First-principles data

[r²SCAN] Ir2InSi (P2/m): ratio of absorption cross-section to particle volume for a small sphere suspended in water at wavelengths of 400 to 700 nm = 13 μm²/μm³, ratio of absorption cross-section to particle volume for a small sphere suspended in water at wavelengths of 700 to 1350 nm = 8.1 μm²/μm³
[r²SCAN] Sr9CaSi6 (I4/m): ratio of absorption cross-section to particle volume for a small sphere suspended in water at wavelengths of 400 to 700 nm = 14 μm²/μm³, ratio of absorption cross-section to particle volume for a small sphere suspended in water at wavelengths of 700 to 1350 nm = 3.7 μm²/μm³
[r²SCAN] GaIrNiNb (I-4m2): ratio of absorption cross-section to particle volume for a small sphere suspended in water at wavelengths of 400 to 700 nm = 9.0 μm²/μm³, ratio of absorption cross-section to particle volume for a small sphere suspended in water at wavelengths of 700 to 1350 nm = 2.4 μm²/μm³
[r²SCAN] V2ZnAl (P4/mmm): ratio of absorption cross-section to particle volume for a small sphere suspended in water at wavelengths of 400 to 700 nm = 9.2 μm²/μm³, ratio of absorption cross-section to particle volume for a small sphere suspended in water at wavelengths of 700 to 1350 nm = 3.3 μm²/μm³
[r2SCAN+rVV10] Bi2In4Mg (Cmmm): ratio of absorption cross-section to particle volume for a small sphere suspended in water at wavelengths of 400 to 700 nm = 13 μm²/μm³, ratio of absorption cross-section to particle volume for a small sphere suspended in water at wavelengths of 700 to 1350 nm = 2.3 μm²/μm³
[r²SCAN] Al3Sr (Pmmn): ratio of absorption cross-section to particle volume for a small sphere suspended in water at wavelengths of 400 to 700 nm = 10 μm²/μm³, ratio of absorption cross-section to particle volume for a small sphere suspended in water at wavelengths of 700 to 1350 nm = 3.5 μm²/μm³
[r²SCAN] Ca4IrZn (C2/c): ratio of absorption cross-section to particle volume for a small sphere suspended in water at wavelengths of 400 to 700 nm = 37 μm²/μm³, ratio of absorption cross-section to particle volume for a small sphere suspended in water at wavelengths of 700 to 1350 nm = 6.2 μm²/μm³
[r²SCAN] Al4AuCoY2 (Amm2): ratio of absorption cross-section to particle volume for a small sphere suspended in water at wavelengths of 400 to 700 nm = 16 μm²/μm³, ratio of absorption cross-section to particle volume for a small sphere suspended in water at wavelengths of 700 to 1350 nm = 4.7 μm²/μm³